DFT results

| formula | symmetry | theory | result |
|---|---|---|---|
| Cd2Zn4Se4STe | P1 | LDA | hole mass (harmonic mean over directions) 0.211 m_e |
| Ba3SrSi8 | R32 | GGA-PBEsol | bulk modulus 59 GPa |